At the RPBE level, N diffusion along the coincidence interface of Cu(111) with Ru(0001) (13:12 lattice match, 16.1° rotation, strains of -2.7% and -2.7% in Ru) (remark: the same calculation in r2SCAN missed its lab check; an idealized interface) shows an activation energy for migration of interstitial N along [-101] of 1.11 eV and an activation energy for migration of interstitial N along [1-21] of 1.11 eV.
According to DFT (PBEsol), N diffusion along the coincidence-site-lattice interface between Mo(110) and Ta-terminated WC-structured TaN(0001) (15:14 coincidence cell, rotation angle 0.4°, TaN strained by 1.4% and -0.7%) (remark: the same calculation in r2SCAN missed its lab check; an idealized interface) has an activation energy for migration of interstitial N along [-111] of 2.47 eV and an activation energy for migration of interstitial N along [1-12] of 2.47 eV.